{"compound": "hfac adsorbed on Ru(0001)", "system": "hfac: hexafluoroacetylacetonate", "method": "optB88-vdW//rev-vdW-DF2", "remark": "the same calculation in rev-vdW-DF2 missed its lab check", "formation energy (gas-phase reference states: H2O, CH4, HF, H2) [eV]": 7.37}